First-principles data

Compound & Symmetry & Functional & Average DOS within approximately ±0.4 eV of the Fermi level [states/eV per atom] \\
\hline
V$_2$MoAl intermetallic & P4$_2$/mmc & HSE12s & 0.729 \\